Calculated properties

Zr2TiN (space group Immm)
functional: r2SCAN meta-GGA
r²SCAN adsorption energy of H: -1.03 eV
r²SCAN adsorption energy difference ΔE_H − ΔE_OH: 1.37 eV

Fe2Si3 (space group P-3m1)
functional: r2SCAN meta-GGA
cell volume per atom: 11.6 Å³/atom

SrSbSe2F (space group P4/nmm), interstitial Be
functional: a hydrogen-like model (on r²SCAN+rVV10's band mass)
remark: a hydrogen-like estimate
depth of the donor charge transition level from the CBM: 0.00 eV
energy separation between the deepest defect level and the nearest band edge: 0.00 eV

Y7Zr8RuN16 (space group P-1)
functional: r2SCAN meta-GGA
bulk modulus B0: 215 GPa

gadolinium oxynitrate (GdO(NO3)) (space group Aem2)
functional: r²SCAN+rVV10
exfoliation energy: 18.32 meV/Å^2

ordered CuIn0.5Ga0.5Te2 (space group I-4), Cu vacancy (V_Cu)
functional: a hydrogen-like model (on r²SCAN+rVV10's band mass)
remark: a hydrogen-like estimate
HSE06 acceptor ionisation energy of the defect, measured from the top of the valence band: 0.03 eV
HSE06 ionization energy of the deepest defect level, measured from the nearer band edge: 0.03 eV

half-Heusler NbCoSb (space group F-43m), (210) surface
functional: r²SCAN+rVV10
work function: 4.19 eV

LiNi4Cu7 (space group P-1)
functional: r2SCAN meta-GGA
cell volume per atom: 11.0 Å³/atom

Ag3HfTe4 (space group P-43m)
functional: r2SCAN meta-GGA
cell volume per atom: 33.4 Å³/atom

AgCd2GaSe4 (space group I-42m)
functional: r²SCAN+rVV10
bulk modulus B0: 57 GPa

ZnMn11O16 (space group C222)
functional: r²SCAN+U
cell volume per atom: 11.2 Å³/atom

Hf15HgC8N8 (space group P1)
functional: r2SCAN meta-GGA
total magnetic moment per atom: 0.00 Bohr magnetons per atom